Computed values

Crystal; Symmetry; Functional; Real part ε1 of the complex permittivity for 633 nm light; Imaginary dielectric function ε2(633 nm)
ordered Ba0.2Ca0.8Mg; No. 123; DFT-r2SCAN; -6.1; 11